Simulation summary

When an In atom (neighbours O at 2.09, 2.14, 2.17, 2.19, 2.22 and 2.50 Å; nearest metal Zn at 2.96 Å; 4.31 Å from the defect) at an O vacancy holding one H (charge 0; as H on metal; the missing O was bonded to 3 In and 1 Ga; nearest metals Ga at 1.9 Å, In at 2.3 Å, In at 2.5 Å, In at 2.8 Å and In at 2.9 Å) in amorphous InGaZnO4 of low density (5.53 g/cm³) is calculated with HSE06 on r2SCAN geometries (remark: not checked against measurements; a learned potential made the glass; this method's Ga and In couplings were 30 to 70% too small in two measured radicals; the isotropic part lacks core polarization; this form is never the stable one in HSE06), the ¹¹⁵In hyperfine tensor average (Axx + Ayy + Azz)/3 is 32.6 MHz, the principal value of A(¹¹⁵In) with the smallest magnitude is 30.4 MHz, the ¹¹⁵In hyperfine interaction along the principal axis of second-strongest coupling is 30.6 MHz and the ¹¹⁵In HFCC (largest-magnitude principal component) is 36.8 MHz.